- HgMg4SSe4 in R3m, no. 160: r2SCAN calculated E_gap 1.26 eV
- SrO in P63/mmc, started as wurtzite: r2SCAN+D3(BJ) calculated E_gap 3.07 eV; vs expt.: SrO (phase not stated): band gap = 5.7 eV (indirect, approximate)
- ScAl2N3 in P-6m2, no. 187, uniaxially strained by +1.5% along [1-100]: HSE06 calculated E_gap 3.69 eV
- MoVS2Se2 in P3m1, no. 156: optB86b-vdW calculated E_gap 0.00 eV
- Au3NbSe3Te in R3m, no. 160: revTPSS calculated E_gap 0.67 eV
- Rb2NaInI4 in P2/m, no. 10: N12-SX calculated E_gap 3.54 eV
- Mg2YCu2 in I4/mmm: r2SCAN+rVV10 calculated E_gap 0.00 eV
- HfNbSe4 in P2/m, no. 10: LDA calculated E_gap 0.00 eV
- Sr2Ag2PAs in P-6m2, no. 187, at 3 gigapascals: r2SCAN0 calculated E_gap 1.66 eV
- BeCdSi2As4 in I-4, -2.25% uniaxial strain along [001], other dimensions held: HSE06 calculated E_gap 1.78 eV
- Cd2SnSiAsSb3 in P1, no. 1: LDA (remark: doubtful: the gap is so narrow that the bands may be crossed or inverted) calculated E_gap 0.06 eV
- LiCoNiGe in F-43m, no. 216: HSE06 calculated E_gap 0.00 eV